tetragonal MgCdGe$_{2}$As$_{4}$ (space group No. 82) by DFT (PBEsol) (remark: without LO-TO splitting) => highest zone-center phonon frequency 290 cm-1
MgZn4Se5 (space group I-4m2) by HSE06 hybrid DFT (remark: without LO-TO splitting) => highest zone-center phonon frequency 336 cm-1
orthorhombic Ba$_{2}$Tl$_{2}$O$_{5}$ (space group No. 46), -2.4% biaxial strain in the (001) plane by r2SCAN meta-GGA (remark: without LO-TO splitting) => highest zone-center phonon frequency 593 cm-1
Na2HgSiS4 (space group I-42m), -4.5% uniaxial strain along [110], other dimensions held by DFT (PBEsol) (remark: without LO-TO splitting) => highest zone-center phonon frequency 550 cm-1
orthorhombic TiTa$_{2}$Mo$_{3}$ (space group No. 35) by DFT (PBEsol) (remark: without LO-TO splitting) => highest zone-center phonon frequency 253 cm-1
rhombohedral In$_{2}$Al$_{5}$Sb$_{4}$As$_{3}$ (space group No. 160), at 3 GPa by PET-OMAD-S+D3(BJ) (machine-learned potential) (remark: without LO-TO splitting) => highest zone-center phonon frequency 383 cm-1
tetragonal BeMg$_{3}$Se$_{4}$ (space group No. 121) by DFT (PBEsol) (remark: without LO-TO splitting) => highest zone-center phonon frequency 464 cm-1
trigonal Au$_{4}$CuIn (space group No. 156) by DFT (PBEsol) (remark: without LO-TO splitting) => highest zone-center phonon frequency 206 cm-1
cubic ZrCr$_{2}$Mn (space group No. 216) by MACE-MPA-0 (machine-learned potential) (remark: without LO-TO splitting) => highest zone-center phonon frequency 209 cm-1
Zr3S4Te2 (space group P3m1) by r2SCAN+rVV10 (remark: without LO-TO splitting) => highest zone-center phonon frequency 327 cm-1
Rh3Sb (space group P63/mmc) by DFT (PBEsol) (remark: without LO-TO splitting) => highest zone-center phonon frequency 251 cm-1
triclinic KYIn$_{2}$I$_{5}$Cl (space group No. 1) by DFT (PBEsol) (remark: without LO-TO splitting) => highest zone-center phonon frequency 243 cm-1
orthorhombic GaAlBAs$_{3}$ (space group No. 20) by r2SCAN meta-GGA (remark: without LO-TO splitting) => highest zone-center phonon frequency 587 cm-1
rhombohedral GeSiC$_{2}$ (space group No. 160), -0.5% uniaxial strain along [0001] by DFT (PBEsol) (remark: without LO-TO splitting) => highest zone-center phonon frequency 934 cm-1
tetragonal MgHgSn$_{2}$P$_{4}$ (space group No. 82) by PET-OMAD-S (machine-learned potential) (remark: without LO-TO splitting) => highest zone-center phonon frequency 366 cm-1
rhombohedral Sr$_{2}$RuGa (space group No. 160) by HSEsol (remark: without LO-TO splitting) => highest zone-center phonon frequency 254 cm-1
monoclinic Zn$_{7}$Se$_{4}$S$_{2}$Te (space group No. 8), +5.4% shear strain between [001] and [010] by DFT (PBEsol) (remark: without LO-TO splitting) => highest zone-center phonon frequency 320 cm-1
trigonal VTiSiC$_{3}$ (space group No. 156), at 3 GPa by HSE06 hybrid DFT (remark: without LO-TO splitting) => highest zone-center phonon frequency 824 cm-1
monoclinic Ge$_{4}$Si$_{3}$C (space group No. 6) by PET-OMat-S (machine-learned potential) (remark: without LO-TO splitting) => highest zone-center phonon frequency 594 cm-1
orthorhombic BaScAgSe$_{3}$ (space group No. 63), on the lattice of BaYAgSe3 by r2SCAN meta-GGA (remark: without LO-TO splitting) => highest zone-center phonon frequency 214 cm-1
VGeO4 (space group I-4), -1% uniaxial strain along [001] by HISS (remark: without LO-TO splitting) => highest zone-center phonon frequency 1023 cm-1
Rb4KH5 (space group R-3m), -3% biaxial strain in the (0001) plane by r2SCAN meta-GGA (remark: without LO-TO splitting) => highest zone-center phonon frequency 793 cm-1
triclinic GaTeH (space group No. 2) by DFT-LDA (remark: without LO-TO splitting) => highest zone-center phonon frequency 3998 cm-1
tetragonal RuRh$_{4}$Al$_{5}$ (space group No. 123) by DFT (PBEsol) (remark: without LO-TO splitting) => highest zone-center phonon frequency 411 cm-1